Calculated properties

Compound  Space group  Functional  Result
Rh4Zn3Ga  I4/mmm  DFT-r2SCAN  wavelength (dip in reflectance) 600 nm; reflectance (dip in reflectance) 46 %
CaMgZnIn  F-43m  DFT-r2SCAN  interband ε2 (3 eV) 11; interband ε2 (5 eV) 3.2